Task: estimate the DFT-PBEsol result for a rhenium adatom on silver (111) (no chemical reaction with the support) (remark: the same calculation in r2SCAN+rVV10 missed its lab check).
Answer: adatom binding energy E_b, free-atom reference (positive = bound) 2.47 eV

Q: What does rev-vdW-DF2 give for a single In adatom on bare wurtzite ZnO(10-10) (unreacted with the surface) (remark: the same calculation in r2SCAN+rVV10 missed its lab check)?
A: The adatom binding energy E_b, free-atom reference (positive = bound) is 2.42 eV.

Task: estimate the DFT-PBEsol result for a single Co adatom on hydroxylated monoclinic HfO2(-111), with 2.3 terminal OH and 2.3 bridging OH per nm² (no chemical reaction with the support) (remark: the same calculation in r2SCAN+rVV10 missed its lab check).
Answer: adatom binding energy E_b, free-atom reference (positive = bound) 2.87 eV

Task: estimate the DFT-PBEsol result for a single In adatom on bare C54-TiSi2(001) (no chemical reaction with the support) (remark: the same calculation in r2SCAN+rVV10 missed its lab check; rests on an intact structure that is metastable against reacting with the surface; the thin slab distorts; the surface is metastable, as it has a lower form).
Answer: adatom binding energy E_b, free-atom reference (positive = bound) 2.63 eV

Q: What does DFT-PBEsol give for a single Zn adatom on θ-TaN(0001) where NH fills every position of the next N (no chemical reaction with the support) (remark: the same calculation in r2SCAN+rVV10 missed its lab check; an idealized termination)?
A: The adatom binding energy E_b, free-atom reference (positive = bound) is 0.13 eV.

Q: What does r2SCAN+rVV10 give for a single Sb adatom on β-Si3N4(10-10) with 4.5 NH2 and 4.5 NH per nm² (no chemical reaction with the support) (remark: this method missed its lab check)?
A: The adatom binding energy E_b, free-atom reference (positive = bound) is 0.41 eV.

Q: What does RPBE give for a single Bi adatom on Mo(110), with half a layer of O in threefold hollows (2×1) (unreacted with the surface) (remark: the same calculation in r2SCAN+rVV10 missed its lab check)?
A: The adatom binding energy E_b, free-atom reference (positive = bound) is 2.24 eV.

Q: What does rev-vdW-DF2 give for a Sb adatom on bare GaAs(110) (no chemical reaction with the support) (remark: the same calculation in r2SCAN+rVV10 missed its lab check)?
A: The adatom binding energy E_b, free-atom reference (positive = bound) is 2.10 eV.

Task: estimate the DFT-PBEsol result for a single W adatom on Si(100)-(2×1), with one OH and one H on each dimer, and every OH on the same side of the row (any adsorbate–surface reaction included) (remark: the same calculation in r2SCAN+rVV10 missed its lab check; may include a change of the surface itself; an atom lies within the surface; it reacts with the surface, and a lower structure may well be missing).
Answer: adatom binding energy E_b, free-atom reference (positive = bound) 6.29 eV

Q: What does rev-vdW-DF2 give for one Fe adatom on a (101) α-cristobalite SiO2 slab with 4.9 F atoms/nm² (no chemical reaction with the support) (remark: the same calculation in r2SCAN+rVV10 missed its lab check)?
A: The adatom binding energy E_b, free-atom reference (positive = bound) is 0.16 eV.

Task: estimate the rev-vdW-DF2 result for the In adatom on single-layer 1T-HfS2 (no chemical reaction with the support) (remark: the same calculation in r2SCAN+rVV10 missed its lab check).
Answer: adatom binding energy E_b, free-atom reference (positive = bound) 2.34 eV

Q: What does rev-vdW-DF2 give for a single rhenium adatom on 4H-SiC(0001) bearing one H on each top Si atom (any adsorbate–surface reaction included) (remark: the same calculation in r2SCAN+rVV10 missed its lab check; it reacts with the surface, and a lower structure may well be missing)?
A: The adatom binding energy E_b, free-atom reference (positive = bound) is 3.28 eV.